Calculated properties

MgZnSi₂P₄ [#5] / r2SCAN+rVV10 / magnetization M: 0.00 μ_B/atom
Hg3Te2S [Imm2] / r2SCAN+rVV10 / magnetization M: 0.00 μ_B/atom
Li₂Cu₄GeSi [#123] / r2SCAN / magnetization M: 0.00 μ_B/atom
KSrGeNbO₆ [#216] / r2SCAN / magnetization M: 0.00 μ_B/atom
KMgH₃ [#221] / r2SCAN+rVV10 / magnetization M: 0.00 μ_B/atom
IrPdPt [P-3m1] / r2SCAN+rVV10 / magnetization M: 0.00 μ_B/atom
Rh3PbGe2 [P-62m] / r2SCAN / magnetization M: 0.00 μ_B/atom
Mo₂N [#63] / r2SCAN / magnetization M: 0.00 μ_B/atom
Rb5AlO4 [Pca21] / r2SCAN / magnetization M: 0.00 μ_B/atom
SnAs₂S₂ [#166] / rev-vdW-DF2 / magnetization M: 0.00 μ_B/atom
MgHg₂ [#129] / r2SCAN / magnetization M: 0.00 μ_B/atom
Ni₃PdPt₂O₉ [#147] / r2SCAN+U / magnetization M: 0.00 μ_B/atom